HISS gives a neutral missing Ir atom (site 1 of 2) in VCrIr6 [P-6m2] (24-atom cell) an average DOS within approximately ±0.4 eV of the Fermi level of 0.388 states/eV per atom.